Calculated properties

Pb2CGe [P63mc], (10-10) slab, 10.7 Å film | GGA-PBE | density of states N(E) averaged over approximately E_F ± 0.2 eV 0.407 states/eV per atom
ZrNb2TaSi8 [C222], neutral Si monovacancy (V_Si) (next to 3 Nb, 9 Si and 2 Zr), 36-atom cell, from the pure elements | rev-vdW-DF2 (remark: doubtful: it includes the strain energy of another functional's geometry) | formation energy 1.81 eV
InGaAlAs3 [P3m1], (11-20) slab, 8.3 Å film | GGA-PBE | conduction band minimum below the vacuum level 3.93 eV
permingeatite (Cu3SbSe4), (1 0 0) slab, 8.4 Å film | PET-OMat-S (machine-learned potential) | surface energy σ 0.50 J/m2